{"compound": "Cu2MgSnS4", "space_group": "I-4", "method": "r2SCAN+rVV10", "formation energy [eV atom⁻¹]": -0.73}
{"compound": "Ti3ON", "space_group": "Imm2", "method": "r²SCAN", "formation energy [eV atom⁻¹]": -1.94}
{"compound": "Zr7N8", "space_group": "P-1", "method": "r²SCAN", "formation energy [eV atom⁻¹]": -1.89}
{"compound": "SrPdCuAl5", "space_group": "P4mm", "method": "r²SCAN", "formation energy [eV atom⁻¹]": -0.43}
{"compound": "RhFe7", "space_group": "Im-3m", "method": "r²SCAN", "formation energy [eV atom⁻¹]": -0.07}
{"compound": "ZnLaCsTe3", "space_group": "Cmcm", "method": "r²SCAN", "formation energy [eV atom⁻¹]": -1.38}
{"compound": "holmium orthoaluminate perovskite", "method": "r2SCAN+rVV10", "formation energy [eV atom⁻¹]": -3.75}
{"compound": "pyrochlore Ir2Ca2O7", "method": "r²SCAN", "formation energy [eV atom⁻¹]": -1.79}